r²SCAN, at 0 K, by one route gives Na3YF6 (space group Pc) a spontaneous polarisation of 16.8 μC/cm².
Boltzmann equation in r²SCAN gives Be2 Mg1 O8 V2 (space group P-3) (temperature: 600) a mean lattice thermal conductivity in r2SCAN at 600 K of 6.2 W/(m K), a lattice thermal conductivity in its worst direction at 600 K by the Boltzmann equation in r2SCAN of 5.14 W/(m K), a ratio of the best direction's lattice thermal conductivity to the worst's at 600 K by the Boltzmann equation in r2SCAN of 1.31, a mean width of the phonons, as a share of their frequency, at 600 K by the Boltzmann equation in r2SCAN of 2.8 % and a share of the lattice thermal conductivity that is tunnelling between modes at 600 K by the Boltzmann equation in r2SCAN of 9 %.